When a neutral Ga vacancy (site 2 of 3) in Ga3BN2P2 in P3m1 (32-atom cell) is calculated with r²SCAN+D4, the density of states within about 0.4 eV of the Fermi level is 0.136 states/eV per atom. When TaNb3Ni4Si4 in Pm is calculated with DFT-PBEsol, the density of states within about 0.4 eV of the Fermi level is 0.600 states/eV per atom, the shear modulus (Hill average) is 104.8 GPa, the Young's modulus (Hill average) is 272.3 GPa, the highest zone-centre vibration of the computed cell is 428.1 cm⁻¹, the energy of mixing from NbNiSi and TaNiSi in the Pnma structure is -0.753 meV/atom and the Poisson's ratio (Hill average) is 0.300. We ran DFT-PBEsol on neutral B in an interstitial position in tetragonal ScPt$_{6}$Al in P4/mmm, tetragonal (calculated in a cell of 32 atoms) and found that its density of states within about 0.4 eV of the Fermi level is 0.474 states/eV per atom. We ran DFT-PBEsol on Ru on the Rh site in tetragonal HfRh$_{2}$Ga in I4/mmm, tetragonal (1 in every 16 substituted) and found that its density of states within about 0.4 eV of the Fermi level is 0.282 states/eV per atom.